Calculated properties

TPSS predicts that ScTiTaO₆ (space group P3̄1c, no. 163) has a calculated bandgap of 2.99 eV.

DFT (r2SCAN) gives Na₂TiF₆ (space group P3̄1m, no. 162) a calculated minimum direct energy gap of 5.474 eV.

DFT (r2SCAN) gives CdSbTe2Cl (space group C2/m) a calculated bandgap of 1.07 eV.

DFT (PBEsol) predicts that In₂F₃ (space group C2/m, no. 12) has an atomic volume of 18.0 Å³/atom.